Simulation summary

According to DFT-r2SCAN, the (100) surface of Pb2HfRuO6 (space group I4/m) (8.5 Å film) has an E_vac − E_VBM of 4.77 eV.
At the rMS-RPBEl level, ordered Ba0.5Sr0.5Cl2(11-20) (space group R-3m, no. 166) (5.0 Å film) shows an E_vac − E_VBM of 6.61 eV.
According to WC, HgZn2SSe2(010) (space group Cm, no. 8) (6.0 Å film) has an E_vac − E_VBM of 5.59 eV.
According to DFT-PBEsol, LaLu2AlO6(110) (space group Pmn2_1, no. 31) (9.3 Å film) has an E_vac − E_VBM of 4.21 eV.
According to rev-vdW-DF2, a sheet of ZnPS3 (space group R-3) (4 layers) has an E_vac − E_VBM of 6.22 eV.
At the DFT-r2SCAN level, Mg2SiO4(001) (space group Fddd, no. 70) (13.5 Å film) shows an E_vac − E_VBM of 7.13 eV.
According to TASK, Sc5Ga2N7(100) (space group C2/m, no. 12) (9.8 Å film) has an E_vac − E_VBM of 4.85 eV.
According to DFT-PBEsol, ZnIn4P4S(11-20) (space group R3m, no. 160) (6.2 Å film) has an E_vac − E_VBM of 5.26 eV.
According to HISS+SOC, the (010) surface of alpha-Li2IrO3 (space group C2/m) (8.4 Å film) (remark: doubtful: this k-mesh is coarse for a metal) has an E_vac − E_VBM of 6.93 eV.
At the TPSS level, GaAl4P4As(100) (space group Imm2, no. 44) (7.8 Å film) shows an E_vac − E_VBM of 5.65 eV.
At the HISS level, BeCdSe2(100) (space group Pmn2_1, no. 31) (9.7 Å film) shows an E_vac − E_VBM of 6.72 eV.
According to optPBE-vdW, a neutral silicon-on-selenium antisite in a sheet of Si2Se (24-atom cell) has an E_vac − E_VBM of 5.08 eV.
At the r²SCAN+D4 level, the (100) surface of LaAgOSe (space group P4/nmm) (4.1 Å film) shows an E_vac − E_VBM of 4.67 eV.
At the rVV10 level, a sheet of MoSSe (space group Pmmn) (2 layers) shows an E_vac − E_VBM of 5.40 eV.
At the TM level, a sheet of ZrSnS4 (space group Cm) (1 layer) shows an E_vac − E_VBM of 6.64 eV.
According to r²SCAN+rVV10, Cd2GeSe4(101) (space group I-42m, no. 121) (15.7 Å film) has an E_vac − E_VBM of 6.10 eV.
According to DFT-PBEsol, AgCdInS3(010) (space group Cm, no. 8) (8.1 Å film) has an E_vac − E_VBM of 5.78 eV.
At the DFT-PBEsol level, In6N3PAs2(10-10) (space group P31m, no. 157) (5.8 Å film) shows an E_vac − E_VBM of 5.07 eV.
According to HISS, the (010) surface of Sc2Ge2Se5 (space group Cm) (5.5 Å film) has an E_vac − E_VBM of 5.71 eV.
At the r²SCAN+D3(BJ) level, In5AlAs6(10-10) (space group P31m, no. 157) (12.7 Å film) shows an E_vac − E_VBM of 5.21 eV.
At the PBEsol+D3(BJ) level, a sheet of Li2SeI6 (space group R-3, no. 148) (3 layers) shows an E_vac − E_VBM of 6.15 eV.
At the DFT-PBEsol level, FrTl2Cl3(100) (space group I4/mmm, no. 139) (9.4 Å film) shows an E_vac − E_VBM of 5.21 eV.
According to DFT (LDA), Cs2PbBr4(100) (space group C2/m, no. 12) (18.7 Å film) has an E_vac − E_VBM of 5.56 eV.
According to HISS, ilmenite-type ZnSnO3(10-11) (8.7 Å film) has an E_vac − E_VBM of 8.58 eV.